DFT results

In3AlP2As2 (Cmm2) | mBJ | electron effective mass m*: 0.12 m0
(100)-oriented CaPtSiGe2 surface (I4mm), 4.4 Å film | DFT-PBEsol | γ_surf: 0.94 J m-2
(100)-oriented BaSrCa2Sb2O surface (I4mm), 9.6 Å film | DFT-r2SCAN | γ_surf: 0.88 J m-2
Ag2BrCl3 (Pm) | v2-sregTM | near-Fermi-level density of states (DOS, window half-width ≈ 0.2 eV): 0.795 states/eV per atom
Ba3Pb5 (Cmcm) | DFT-r2SCAN | near-Fermi-level density of states (DOS, window half-width ≈ 0.4 eV): 0.467 states/eV per atom
SrSnGeO5 (C2/c), Ge-site In, 1 in 4 | sX-LDA | calculated largest eigenvalue gap in the neighborhood of the Fermi level: 1.828 eV | calculated HOMO-LUMO gap: 1.073 eV | total spin moment ms of the cell: 1 μ_B | largest local magnetic moment (spin contribution): 0.472 μ_B
(110)-oriented La2ZnIn surface (P4/mmm), 5.3 Å film | vdW-DF2 (remark: doubtful: it includes the strain energy of another functional's geometry) | γ_surf: 0.66 J m-2
Sn3Ge5 (P-4m2), neutral H interstitial defect, 32-atom cell, Sn-rich | DFT-HSE06 (remark: doubtful: it includes the strain energy of another functional's geometry) | E_form: 1.30 eV
Cd3STe2 (Imm2), (100) surface, 11.1 Å film | HISS+SOC | calculated band gap: 2.34 eV
Ca2SnS4 (Pbam), neutral vacant S site (next to 4 Ca and 1 Sn), 28-atom cell | DFT-r2SCAN | avg. 1NN radial relaxation around the defect (+ outward, − inward): 0.018 Å | max. displacement of host atoms: 0.293 Å
MoPd4 (R-3m) | DFT-HSE06 | calculated band gap: 0.00 eV
Ti2PSe2 (R-3m), isolated sheet, 1 layer | HISS | calculated band gap: 0.00 eV